First-principles data

formula  space group  functional  result
IrCrSrP2  I-4m2  r2SCAN  DOS at the Fermi level 0.34 per eV per atom
EuCo2Al9  P6/mmm  r2SCAN  DOS at the Fermi level 0.16 per eV per atom
NiCu2O2  C2/c  r2SCAN  number of 3d electrons per copper atom in filled states 9.6; centre of gravity of the occupied Cu 3d states with respect to the top of the valence band -2.20 eV; number of 3d electrons per nickel atom in filled states 8.3; centre of gravity of the occupied Ni 3d states with respect to the top of the valence band -2.72 eV; number of 2p electrons per oxygen atom in filled states 5.2; centre of gravity of the occupied O 2p states with respect to the top of the valence band -5.33 eV
VSnSe2  P-6m2  r2SCAN  EFG V_zz (Sn) 12.8 ×10²¹ V/m²; asymmetry parameter η of the Sn EFG tensor 0.09; EFG V_zz (V) -4.17 ×10²¹ V/m²; asymmetry parameter η of the V EFG tensor 0.52; magnitude of e²qQ/h at the V site 5.24 MHz; highest ν_NQR(V) 1.09 MHz
IrNiNaF6  P-31c  r2SCAN+U  magnetization 0.20 T
Pu2Cs2Cl7  Cmmm  r2SCAN+U  size of the spin moment per plutonium atom with spin-orbit interaction included 5.03 μB; net μ_spin (SOC) 10.73 μB per formula unit
RuCoAgF6  P-31c  r2SCAN+U  m_e* in the ab plane 12 mₑ
Ca4PtCu3  Pmm2  r2SCAN  real part of the dielectric function at 633 nm -5.6; imaginary permittivity ε″ at 633 nm 13